First-principles data

Crystal & Space group & System & Theory & RPA adsorption energy of CO [eV] \\
\hline
monoclinic CuRhZr₂ & P2₁/m, No. 11 & (011) face & RPA, on RPBE's structures & -1.85 \\